DFT results

We ran r2SCAN on the (110) surface of Ta2NbOs [Fm-3m] and found that its adsorption energy of whole H2O in r2SCAN is -0.88 eV.

When the (010) surface of Ti3MoNi [Cmcm] is calculated with r2SCAN, the adsorption energy of whole H2O in r2SCAN is -0.85 eV.

We ran r2SCAN on a (11-20) slab of V2Mn3Ga [P-3m1, no. 164] and found that its adsorption energy of whole H2O in r2SCAN is -0.78 eV.

When a (111) slab of Zr4Ni2N [Fd-3m, no. 227] is calculated with r2SCAN, the adsorption energy of whole H2O in r2SCAN is -1.19 eV.

We ran r2SCAN on a (010) slab of CaAg [Cmcm, no. 63] and found that its adsorption energy of whole H2O in r2SCAN is -0.76 eV.

When a (001) slab of Ti2NbTl [Cmcm, no. 63] is calculated with r2SCAN, the adsorption energy of whole H2O in r2SCAN is -0.90 eV.

We ran r2SCAN on a (0001) slab of Sn4P3 (tetratin triphosphide) [R-3m, no. 166] and found that its adsorption energy of whole H2O in r2SCAN is -0.11 eV.

We ran r2SCAN on the (001) surface of ZrMoN [P4/nmm] and found that its adsorption energy of whole H2O in r2SCAN is -0.66 eV.

We ran r2SCAN on a (0001) slab of Hf6FePb2 [P-62m, no. 189] and found that its adsorption energy of whole H2O in r2SCAN is -1.13 eV.

We ran r2SCAN on a (111) slab of HfZrIr [Fmmm, no. 69] and found that its adsorption energy of whole H2O in r2SCAN is -1.11 eV.

We ran r2SCAN on a (11-20) slab of V4Ge2C [P-62m, no. 189] and found that its adsorption energy of whole H2O in r2SCAN is -1.31 eV.

When a (31-1) slab of Zr4N3 [C2/m, no. 12] is calculated with r2SCAN, the adsorption energy of whole H2O in r2SCAN is -0.74 eV.

We ran r2SCAN on a (110) slab of LaNi4In6 [I-42m, no. 121] and found that its adsorption energy of whole H2O in r2SCAN is -0.95 eV.

When a (110) slab of Hf2Cu2Ga3 [I4/mmm, no. 139] is calculated with r2SCAN, the adsorption energy of whole H2O in r2SCAN is -1.07 eV.

We ran r2SCAN on the (001) surface of Ba3ScSb3 [P21/c] and found that its adsorption energy of whole H2O in r2SCAN is -1.03 eV.

When a (001) slab of Cu2NiO3 [Pmmn, no. 59] is calculated with r2SCAN, the adsorption energy of whole H2O in r2SCAN is -0.75 eV.